DFT results

ωB97M-V/C-PCM//B3LYP-D4 predicts that the reaction HCl + In(OH)2(OInF(OH)(H2O))(H2O) → InFCl(OH)(H2O) + In(OH)3(H2O) in water (in pure water, 1 M undissociated molecules, continuum solvation only) (remark: checked against only a few measurements) has a Gibbs free energy of reaction at 25 °C of -44.5 kJ mol⁻¹.